DFT results

Calculations on La at the Y position in bixbyite yttrium(III) oxide (on the 8a site with 6 O neighbours at a mean 2.28 Å) with DD-RSH-CAM (remark: this charge state isn't settled) yield a distance from the La atom to its nearest neighbour, O (charge +2) of 2.28 Å, a displacement of the La atom from the lattice site (charge +2) of 0.44 Å, a distance from the La atom to its nearest neighbour, O (charge +1) of 2.39 Å, a displacement of the La atom from the lattice site (charge +1) of 0.01 Å, a distance from the La atom to its nearest neighbour, O (charge -1) of 2.39 Å and a displacement of the La atom from the lattice site (charge -1) of 0.15 Å.
With hybrid DFT (HSE06), we obtain for La at the Zr position in polar orthorhombic zirconium oxide a distance from the La atom to its nearest neighbour, O (charge +1) of 2.31 Å, a displacement of the La atom from the lattice site (charge +1) of 0.22 Å, a distance from the La atom to its nearest neighbour, O (charge -1) of 2.24 Å and a displacement of the La atom from the lattice site (charge -1) of 0.13 Å.
With DD-RSH-CAM, we obtain for La at the Ga position in IGZO (ZnInGaO4) (R3m) a distance from the La atom to its nearest neighbour, O (charge +1) of 2.22 Å, a displacement of the La atom from the lattice site (charge +1) of 0.11 Å, a distance from the La atom to its nearest neighbour, O (charge 0) of 2.21 Å and a displacement of the La atom from the lattice site (charge 0) of 0.06 Å.
Calculations on La at the Al position in yttrium aluminum garnet (Y3Al5O12) (on the 16a site with 6 O neighbours at a mean 1.92 Å) with hybrid DFT (HSE06) (remark: this charge state isn't settled) yield a distance from the La atom to its nearest neighbour, O (charge -1) of 2.29 Å and a displacement of the La atom from the lattice site (charge -1) of 0.08 Å.
With hybrid DFT (HSE06), we obtain for La on Ti's site in cubic SrTiO3 (Pm-3m) a distance from the La atom to its nearest neighbour, O (charge +1) of 2.22 Å, a displacement of the La atom from the lattice site (charge +1) of 0.42 Å, a distance from the La atom to its nearest neighbour, O (charge -1) of 2.22 Å and a displacement of the La atom from the lattice site (charge -1) of 0.02 Å.
With DFT (r2SCAN), we obtain for La at the Ti position in rutile (titanium(IV) oxide) a distance from the La atom to its nearest neighbour, O (charge +1) of 2.21 Å, a displacement of the La atom from the lattice site (charge +1) of 0.58 Å, a distance from the La atom to its nearest neighbour, O (charge -1) of 2.22 Å and a displacement of the La atom from the lattice site (charge -1) of 0.39 Å.
With DD-RSH-CAM, we obtain for La at the Al position in normal spinel magnesium aluminium oxide (remark: this charge state isn't settled) a distance from the La atom to its nearest neighbour, O (charge +2) of 2.20 Å, a displacement of the La atom from the lattice site (charge +2) of 0.06 Å, a distance from the La atom to its nearest neighbour, O (charge +1) of 2.22 Å, a displacement of the La atom from the lattice site (charge +1) of 0.07 Å, a distance from the La atom to its nearest neighbour, O (charge 0) of 2.28 Å and a displacement of the La atom from the lattice site (charge 0) of 0.01 Å.
Calculations on La at the Cu position in cuprite (dicopper oxide) with DFT (r2SCAN) yield a distance from the La atom to its nearest neighbour, O (charge +2) of 2.27 Å and a displacement of the La atom from the lattice site (charge +2) of 0.91 Å.
With DFT (r2SCAN), we obtain for La at the Li position in ferroelectric lithium metatantalate (remark: this charge state isn't settled) a distance from the La atom to its nearest neighbour, O (charge +1) of 2.24 Å and a displacement of the La atom from the lattice site (charge +1) of 0.47 Å.
With DFT (r2SCAN), we obtain for La at the Si position in disilicon dinitride oxide (Si2ON2) (Cmc2_1) a distance from the La atom to its nearest neighbour, O (charge -3) of 2.18 Å and a displacement of the La atom from the lattice site (charge -3) of 0.89 Å.
With DD-RSH-CAM, we obtain for La at the Hf position in ordered Hf0.5Zr0.5O2 (P2_1) (an ordered alloy) a distance from the La atom to its nearest neighbour, O (charge +1) of 2.30 Å, a displacement of the La atom from the lattice site (charge +1) of 0.22 Å, a distance from the La atom to its nearest neighbour, O (charge -1) of 2.22 Å and a displacement of the La atom from the lattice site (charge -1) of 0.14 Å.
Calculations on La at the Ti position in rhombohedral barium titanium oxide with hybrid DFT (HSE06) yield a distance from the La atom to its nearest neighbour, O (charge 0) of 2.27 Å, a displacement of the La atom from the lattice site (charge 0) of 0.11 Å, a distance from the La atom to its nearest neighbour, O (charge -1) of 2.25 Å and a displacement of the La atom from the lattice site (charge -1) of 0.12 Å.